r2SCAN meta-GGA predicts that a neutral Sn-site vacancy (V_Sn) (site 1 of 3) in B1 Rh6 Sn4 (P6_3/mmc, #194) (relative to the pure elements, supercell of 44 atoms) has a formation energy of 3.54 eV. DFT-LDA predicts that the Hf5 In1 (10-10) surface (P-62m, #189) (14.1 Å thick film) has a theoretical band gap of 0.00 eV. MACE-MPA-0 (machine-learned potential) gives Ga1 Pt1 Si1 (P4/nmm, #129) a shear modulus (Hill average) of 21.48 GPa, a Young's modulus (Hill average) of 60.56 GPa, an elastic constant C11 of 150.4 GPa, an elastic constant C12 of 89.76 GPa, an elastic constant C13 of 101.0 GPa and an elastic constant C33 of 125.2 GPa. r2SCAN0 predicts that Bi3 Sb1 Se2 Te4 (Pm, #6) has a theoretical band gap of 1.24 eV. DFT-LDA gives the Al1 Bi1 O3 (0 0 1) surface (Pcca, #54) (9.8 Å thick film) an electron affinity of 3.77 eV. r2SCAN+SOC gives a neutral Nb-site vacancy (V_Nb) (site 2 of 3) in C2 N2 Nb3 Ta5 (P3m1, #156) (relative to the pure elements, supercell of 48 atoms) a formation energy of 3.11 eV. r2SCAN meta-GGA gives a neutral Sb-site vacancy (V_Sb) in Al3 Sb3 Ti10 (P-62m, #189) (relative to the pure elements, supercell of 32 atoms) a formation energy of 4.16 eV. r2SCAN+D3(BJ) predicts that neutral Se on the S site (Se_S) (site 3 of 4) in S4 Se4 V1 W3 (P3m1, #156) (36-atom simulation cell) has a mean outward shift of the defect site's first shell of neighbours of 0.046 Å and a largest shift of a host atom of 0.054 Å. HISS gives Cu2 Ga2 Hf1 Ni2 Ti1 (P-4m2, #115) a density of states within about 0.4 eV of the Fermi level of 0.281 states/eV per atom. HSE06 hybrid DFT gives Ag4 Cl5 Na1 (I4/mmm, #139) a theoretical band gap of 2.66 eV. r2SCAN+SOC gives a neutral Ir-on-Sc antisite (14-fold site) in Sc3Ir2Zn (P4/mmm) (24-atom cell, from the pure elements) (remark: doubtful: it includes the strain energy of another functional's geometry) a formation energy of 1.78 eV. HSE06 hybrid DFT predicts that Ag2 Au3 (I4/mmm, #139) has a density of states within about 0.4 eV of the Fermi level of 0.212 states/eV per atom. MACE-MPA-0 (machine-learned potential) predicts that Fe1 La2 Mg1 S3 Se3 (R3, #146) has a volume of 22.4 Å³/atom. optB88-vdW gives Ag1 Ga1 Mg2 Se4 (I-42m, #121) a hole mass (harmonic mean over directions) of 0.453 m_e. rev-vdW-DF2 predicts that a Ta-for-Hf substitution (Ta_Hf) in Ge1 Hf2 (I4/mcm, #140) (site fraction 1/16) (remark: doubtful: it includes the strain energy of another functional's geometry) has a substitution energy of 0.53 eV. MS-PBEl predicts that an ultrathin sheet of Mo4 S8 Se2 Ti1 (remark: doubtful) has an electron affinity of 5.60 eV.